DFT results

[PBEsol ΔSCF on r2SCAN+rVV10 geometries] hydroxylated (-111) surface of monoclinic HfO2 with 2.3 terminal and 2.3 bridging OH groups per nm², Hf atom (in Br2HHfO; bonded to O and 2 Br, and to 3 O of the surface) of the adsorbed product of the step O-HfBr3* + H2O → O-HfBr2(OH)* + HBr (earlier: HfBr4 binds at O-H and loses Br as HBr), coverage = 0.76/nm2 (remark: its lab check passed, but had no case like this; the product may have lower forms; less sure for a transition metal in a compound): core-level Hf 4f7/2 binding-energy shift (relative to the substrate's own line) = 0.35 eV